DFT results

compound; space group; system; method; remark; result
MoRh₃Zn₂(110); P4/mmm; 8.0 Å film; HSE; doubtful: it includes the strain energy of another functional's geometry; γ_surf 2.08 J/m2
PdNi2B; Cmcm; -; r2SCAN+rVV10; -; volume 10.2 Å^3/atom
Y4PoTe3; Pm-3m; -; GGA-PBEsol; -; "average DOS within approximately ±0.4 eV of the Fermi level 0.556 states/eV per atom; highest zone-center phonon frequency of the computed cell 174.2 cm-1"
RbSrSb; P4/nmm; -; LAK; -; theoretical minimum vertical band gap 1.807 eV